DFT results

Crystal, Theory, Remark, Result
InGaAs2(110) contacted by Ru, r2SCAN with HSE06 band edges, this method failed a lab check: a barrier's change between two contacts on one III–V crystal; this method failed a lab check: a barrier's change between two nitrides or other such compounds on Si or Ge, electron barrier -0.437 eV; hole barrier 0.956 eV
monolayer GeS on Zr(0001), r2SCAN+rVV10 with HSE06 band edges, "the sheet didn't stay whole; this method failed a lab check: a barrier's change between two contacts, against spectra", electron barrier 1.20 eV; hole barrier 1.20 eV
Ni3Ge(110) on K2SnCl6(110), r2SCAN+rVV10 with HSE06 band edges, this method failed a lab check: a barrier's change between two metals on one substrate, electron barrier 0.00460 eV; hole barrier 3.69 eV
Ti3AlC2(0001) on Ba2NF(0001), r2SCAN+rVV10 with HSE06 band edges, this method failed a lab check: a barrier's change between two metals on one substrate, electron barrier 0.602 eV; hole barrier 1.24 eV
Mo(110) on CdCN2(01-12), r2SCAN+rVV10 with HSE06 band edges, this method failed a lab check: a barrier's change between two metals on one substrate, electron barrier 1.49 eV; hole barrier 2.11 eV
single-layer SnSe2 on a Nb(110) electrode, r2SCAN+rVV10 with HSE06 band edges, "the sheet didn't stay whole; this method failed a lab check: a barrier's change between two contacts, against spectra", electron barrier 0.634 eV; hole barrier 0.801 eV
ScAl3(100) on rhombohedral CuAlO2(01-12), r2SCAN+rVV10 with HSE06 band edges, this method failed a lab check: a barrier's change between two metals on one substrate, electron barrier 1.58 eV; hole barrier 1.91 eV
monolayer MoS2 on Pb(111), r2SCAN+rVV10 with HSE06 band edges, "this method failed a lab check: a barrier's change between two contacts, against spectra", electron barrier 0.297 eV; hole barrier 1.78 eV
Ir(001) coating on La2O3(0001) (A-type sesquioxide structure), r2SCAN+rVV10 with HSE06 band edges, -, electron barrier 2.72 eV
MgAu(100) on MgIn2S4(100), r2SCAN+rVV10 with HSE06 band edges, this method failed a lab check: a barrier's change between two metals on one substrate, electron barrier 0.178 eV; hole barrier 2.55 eV
P63/mmc Mg(0001) on Cm AlGa3N4(010) [wurtzite (11-20)], r2SCAN+rVV10 with HSE06 band edges, this method failed a lab check: a barrier's change between two metals on one substrate, electron barrier 1.60 eV; hole barrier 2.13 eV
Au(100) on Ag2BaGeS4(001), r2SCAN+rVV10 with HSE06 band edges, this method failed a lab check: a barrier's change between two metals on one substrate, electron barrier 0.558 eV; hole barrier 1.07 eV
P4/mbm Nb3B2(110) on Pnma YScO3(100), r2SCAN+rVV10 with HSE06 band edges, this method failed a lab check: a barrier's change between two metals on one substrate, electron barrier 1.93 eV; hole barrier 4.38 eV
Pd(111) on SrO-ended SrTiO3(001) (cubic perovskite structure), r2SCAN+rVV10 with HSE06 band edges, -, electron barrier 1.74 eV
Fm-3m TiC(100) on I-42d AgAlSe2(101), r2SCAN+rVV10 with HSE06 band edges, this method failed a lab check: a barrier's change between two metals on one substrate, electron barrier 1.69 eV; hole barrier 0.623 eV
ScRh3(111) on BeO(0001)A, r2SCAN+rVV10 with HSE06 band edges, this method failed a lab check: a barrier's change between two metals on one substrate, electron barrier 5.50 eV; hole barrier 4.10 eV
Ge(110) contacted by FeGe, r2SCAN with HSE06 band edges, -, electron barrier 0.527 eV; hole barrier 0.126 eV
V2AlC(0001) on GaS(0001), r2SCAN+rVV10 with HSE06 band edges, this method failed a lab check: a barrier's change between two metals on one substrate, electron barrier 0.932 eV; hole barrier 1.35 eV
TiN(100) on 4H SiC(10-10), r2SCAN+rVV10 with HSE06 band edges, this method failed a lab check: a barrier's change between two metals on one substrate, electron barrier 1.69 eV; hole barrier 1.45 eV
Nb3Te(100) on MgGeP2(001), r2SCAN+rVV10 with HSE06 band edges, this method failed a lab check: a barrier's change between two metals on one substrate, electron barrier 0.711 eV; hole barrier 1.37 eV
Pt(111) coating on Mg-ended KMgF3(001) (cubic perovskite structure), r2SCAN+rVV10 with HSE06 band edges, -, electron barrier 5.66 eV
Ni3N(11-21) on TeO2(100), r2SCAN+rVV10 with HSE06 band edges, this method failed a lab check: a barrier's change between two metals on one substrate, electron barrier 1.71 eV; hole barrier 2.41 eV
Hf2Si(211) on BP(110), r2SCAN+rVV10 with HSE06 band edges, this method failed a lab check: a barrier's change between two metals on one substrate, electron barrier 1.20 eV; hole barrier 0.746 eV
Fm-3m Au(111) on Pnma YCrO3(100), r2SCAN+rVV10 with HSE06 band edges, this method failed a lab check: a barrier's change between two metals on one substrate, electron barrier 2.40 eV; hole barrier 2.03 eV